CsRbGa2I8 (R-3) by r2SCAN+rVV10 → electrons per atom (filled shells, Cs 5p) 6.0, band centre from the valence band top (filled shells, Cs 5p) -7.17 eV, electrons per atom (filled shells, Rb 4p) 6.0, band centre from the valence band top (filled shells, Rb 4p) -9.92 eV, electrons per atom (filled shells, Ga 4s) 1.1, band centre from the valence band top (filled shells, Ga 4s) -6.60 eV
cubic Fr2LiYbBr6 (Fm-3m) by r2SCAN+rVV10 → electrons per atom (filled shells, Yb 5d) 2.0, electrons per atom (filled shells, Yb 4f) 13.2, band centre from the valence band top (filled shells, Yb 4f) -1.67 eV, electrons per atom (filled shells, Br 4p) 5.5, band centre from the valence band top (filled shells, Br 4p) -1.20 eV
monoclinic AlSn4 (P2/c) by r2SCAN → electrons per atom (filled shells, Al 3p) 2.1, band centre from the Fermi level (filled shells, Al 3p) -4.40 eV, electrons per atom (filled shells, Sn 5s) 1.6, band centre from the Fermi level (filled shells, Sn 5s) -6.80 eV, electrons per atom (filled shells, Sn 5p) 2.4, band centre from the Fermi level (filled shells, Sn 5p) -3.24 eV
RbCmO2 (R-3m) by r2SCAN → electrons per atom (filled shells, Rb 4p) 5.9, band centre from the valence band top (filled shells, Rb 4p) -11.27 eV, electrons per atom (filled shells, Cm 6d) 1.2, band centre from the valence band top (filled shells, Cm 6d) -2.92 eV, electrons per atom (filled shells, Cm 5f) 7.1, band centre from the valence band top (filled shells, Cm 5f) -1.22 eV
NaCaYCdF8 (I-4m2) by r2SCAN → electrons per atom (filled shells, Y 4d) 0.9, band centre from the valence band top (filled shells, Y 4d) -2.24 eV, electrons per atom (filled shells, Cd 4d) 10, band centre from the valence band top (filled shells, Cd 4d) -4.53 eV, electrons per atom (filled shells, F 2p) 5.7, band centre from the valence band top (filled shells, F 2p) -1.44 eV
C2H10CeCl3O3 (P-1) by r2SCAN+rVV10 → electrons per atom (filled shells, Ce 5d) 1.2, band centre from the valence band top (filled shells, Ce 5d) -4.75 eV, electrons per atom (filled shells, Ce 4f) 1.2, band centre from the valence band top (filled shells, Ce 4f) -0.30 eV, electrons per atom (filled shells, H 1s) 0.5, band centre from the valence band top (filled shells, H 1s) -6.74 eV
orthorhombic Ra4TeI5 (Immm) by r2SCAN+rVV10 → electrons per atom (filled shells, Te 5s) 1.9, band centre from the Fermi level (filled shells, Te 5s) -12.11 eV, electrons per atom (filled shells, Te 5p) 5.4, band centre from the Fermi level (filled shells, Te 5p) -3.75 eV, electrons per atom (filled shells, I 5p) 5.7, band centre from the Fermi level (filled shells, I 5p) -5.08 eV
orthorhombic Ba4Nb4O11 (Cmmm) by r2SCAN → electrons per atom (filled shells, Ba 5p) 5.9, band centre from the Fermi level (filled shells, Ba 5p) -13.82 eV, electrons per atom (filled shells, Nb 4d) 3.0, band centre from the Fermi level (filled shells, Nb 4d) -4.52 eV, electrons per atom (filled shells, O 2p) 5.0, band centre from the Fermi level (filled shells, O 2p) -5.63 eV
Nb2AuB2 (Cmmm) by r2SCAN → electrons per atom (filled shells, Nb 4d) 4.2, band centre from the Fermi level (filled shells, Nb 4d) -3.24 eV, electrons per atom (filled shells, Au 5d) 9.5, band centre from the Fermi level (filled shells, Au 5d) -5.15 eV, electrons per atom (filled shells, B 2p) 2.5, band centre from the Fermi level (filled shells, B 2p) -5.01 eV
triclinic Ba2Te2S5 (P-1) by r2SCAN+rVV10 → electrons per atom (filled shells, Ba 5p) 6.0, band centre from the valence band top (filled shells, Ba 5p) -12.64 eV, electrons per atom (filled shells, Te 5s) 1.8, band centre from the valence band top (filled shells, Te 5s) -11.82 eV, electrons per atom (filled shells, Te 5p) 3.5, electrons per atom (filled shells, S 3p) 4.9
rhombohedral Sr4CoRe2O12 (R-3m) by r2SCAN+U → electrons per atom (filled shells, Co 3d) 7.1, band centre from the valence band top (filled shells, Co 3d) -2.67 eV, electrons per atom (filled shells, Re 5d) 3.8, band centre from the valence band top (filled shells, Re 5d) -5.97 eV, electrons per atom (filled shells, O 2p) 5.0, band centre from the valence band top (filled shells, O 2p) -3.21 eV
cubic CaCu4Au (F-43m) by r2SCAN → electrons per atom (filled shells, Cu 3d) 9.8, band centre from the Fermi level (filled shells, Cu 3d) -3.04 eV, electrons per atom (filled shells, Au 5d) 9.8, band centre from the Fermi level (filled shells, Au 5d) -4.75 eV
tetragonal SrCr2PaO8 (I-4m2) by r2SCAN+U → electrons per atom (filled shells, O 2p) 4.8, band centre from the valence band top (filled shells, O 2p) -3.88 eV
hexagonal Li3Ta7O19 (P63/m) by r2SCAN → electrons per atom (filled shells, Ta 5d) 2.3, band centre from the valence band top (filled shells, Ta 5d) -3.85 eV, electrons per atom (filled shells, O 2p) 4.9, band centre from the valence band top (filled shells, O 2p) -2.45 eV
triclinic CuCdCl4·4H2O (P-1) by r2SCAN+U+rVV10 → electrons per atom (filled shells, Cu 3d) 9.2, band centre from the valence band top (filled shells, Cu 3d) -3.30 eV, electrons per atom (filled shells, Cd 4d) 10, band centre from the valence band top (filled shells, Cd 4d) -6.53 eV, electrons per atom (filled shells, O 2p) 5.0, band centre from the valence band top (filled shells, O 2p) -4.43 eV
rhombohedral Sr2Pt6SiP (R-3m) by r2SCAN → electrons per atom (filled shells, Pt 5d) 9.1, band centre from the Fermi level (filled shells, Pt 5d) -3.45 eV, electrons per atom (filled shells, Si 3p) 3.0, band centre from the Fermi level (filled shells, Si 3p) -4.45 eV, electrons per atom (filled shells, P 3p) 3.7, band centre from the Fermi level (filled shells, P 3p) -5.50 eV
triclinic TaMo4Se10 (P1) by r2SCAN+rVV10 → electrons per atom (filled shells, Ta 5d) 4.0, electrons per atom (filled shells, Mo 4d) 5.2, band centre from the Fermi level (filled shells, Mo 4d) -2.64 eV, electrons per atom (filled shells, Se 4p) 4.2, band centre from the Fermi level (filled shells, Se 4p) -3.15 eV
tetragonal ordered YIn0.75Ga0.25 (P4/mmm) by r2SCAN → electrons per atom (filled shells, Ga 4s) 1.2, band centre from the Fermi level (filled shells, Ga 4s) -6.56 eV, electrons per atom (filled shells, Ga 4p) 2.2, band centre from the Fermi level (filled shells, Ga 4p) -2.23 eV
Ti2Mn2Ir2GaSi (P-4m2) by r2SCAN → electrons per atom (filled shells, Ti 3d) 2.9, band centre from the Fermi level (filled shells, Ti 3d) -2.92 eV, electrons per atom (filled shells, Mn 3d) 6.0, band centre from the Fermi level (filled shells, Mn 3d) -1.75 eV, electrons per atom (filled shells, Ir 5d) 8.0, band centre from the Fermi level (filled shells, Ir 5d) -4.09 eV
Hf4Zr3In (Immm) by r2SCAN → electrons per atom (filled shells, Hf 5d) 3.0, band centre from the Fermi level (filled shells, Hf 5d) -1.50 eV, electrons per atom (filled shells, Zr 4d) 3.1, band centre from the Fermi level (filled shells, Zr 4d) -1.47 eV, electrons per atom (filled shells, In 5s) 1.1, band centre from the Fermi level (filled shells, In 5s) -6.25 eV
tetragonal MnPd5Cu2 (I4/mmm) by r2SCAN → electrons per atom (filled shells, Mn 3d) 5.4, band centre from the Fermi level (filled shells, Mn 3d) -3.13 eV, electrons per atom (filled shells, Pd 4d) 9.4, band centre from the Fermi level (filled shells, Pd 4d) -2.74 eV, electrons per atom (filled shells, Cu 3d) 9.8, band centre from the Fermi level (filled shells, Cu 3d) -2.28 eV
BaEuCu2S2F2 (P4mm) by r2SCAN → electrons per atom (filled shells, Cu 3d) 9.8, band centre from the valence band top (filled shells, Cu 3d) -3.50 eV, electrons per atom (filled shells, S 3p) 5.0, band centre from the valence band top (filled shells, S 3p) -5.24 eV, electrons per atom (filled shells, F 2p) 5.6, band centre from the valence band top (filled shells, F 2p) -7.29 eV
triclinic AgBiVO5 (P-1) by r2SCAN → electrons per atom (filled shells, V 3d) 3.0, band centre from the valence band top (filled shells, V 3d) -3.69 eV, electrons per atom (filled shells, O 2p) 4.9, band centre from the valence band top (filled shells, O 2p) -2.91 eV
orthorhombic SrAg2In4 (Pnma) by r2SCAN → electrons per atom (filled shells, Ag 4d) 9.8, band centre from the Fermi level (filled shells, Ag 4d) -5.29 eV, electrons per atom (filled shells, In 5s) 1.3, band centre from the Fermi level (filled shells, In 5s) -5.35 eV, electrons per atom (filled shells, In 5p) 2.2, band centre from the Fermi level (filled shells, In 5p) -2.77 eV
tetragonal HfPd9Ga2 (P4/mmm) by r2SCAN → electrons per atom (filled shells, Ga 4p) 1.9, band centre from the Fermi level (filled shells, Ga 4p) -3.78 eV
Na3WF8 (C2/c) by r2SCAN+U → electrons per atom (filled shells, W 5d) 2.9, band centre from the valence band top (filled shells, W 5d) -5.31 eV, electrons per atom (filled shells, F 2p) 5.6, band centre from the valence band top (filled shells, F 2p) -4.27 eV
cubic La4ZnSi (F-43m) by r2SCAN → electrons per atom (filled shells, La 5d) 2.3, band centre from the Fermi level (filled shells, La 5d) -1.25 eV, electrons per atom (filled shells, La 4f) 0.1, band centre from the Fermi level (filled shells, La 4f) -0.94 eV, electrons per atom (filled shells, Zn 3d) 10, band centre from the Fermi level (filled shells, Zn 3d) -6.97 eV
monoclinic Li2CuNiF6 (P21/c) by r2SCAN+U → electrons per atom (filled shells, Cu 3d) 9.1, band centre from the valence band top (filled shells, Cu 3d) -2.90 eV, electrons per atom (filled shells, Ni 3d) 8.1, band centre from the valence band top (filled shells, Ni 3d) -1.70 eV, electrons per atom (filled shells, F 2p) 5.8, band centre from the valence band top (filled shells, F 2p) -3.06 eV
orthorhombic Ba3In2Ga2 (Immm) by r2SCAN → electrons per atom (filled shells, Ba 5p) 6.0, band centre from the Fermi level (filled shells, Ba 5p) -14.06 eV, electrons per atom (filled shells, In 5s) 1.4, band centre from the Fermi level (filled shells, In 5s) -5.07 eV, electrons per atom (filled shells, In 5p) 2.8, band centre from the Fermi level (filled shells, In 5p) -1.31 eV
tetragonal ordered Mg0.25Cd0.25Zn0.5Se (I-42m) by r2SCAN+rVV10 → electrons per atom (filled shells, Cd 4d) 10, band centre from the valence band top (filled shells, Cd 4d) -7.75 eV, electrons per atom (filled shells, Zn 3d) 10, band centre from the valence band top (filled shells, Zn 3d) -6.16 eV, electrons per atom (filled shells, Se 4p) 5.2, band centre from the valence band top (filled shells, Se 4p) -2.07 eV
orthorhombic Ba3Au4Bi4 (Immm) by r2SCAN+rVV10 → electrons per atom (filled shells, Bi 6p) 4.0, band centre from the Fermi level (filled shells, Bi 6p) -2.97 eV
CsMgAcF6 (Imma) by r2SCAN → electrons per atom (filled shells, Cs 5p) 5.9, band centre from the valence band top (filled shells, Cs 5p) -4.35 eV, electrons per atom (filled shells, Ac 6d) 0.8, band centre from the valence band top (filled shells, Ac 6d) -2.00 eV, electrons per atom (filled shells, Ac 5f) 0.4, band centre from the valence band top (filled shells, Ac 5f) -1.48 eV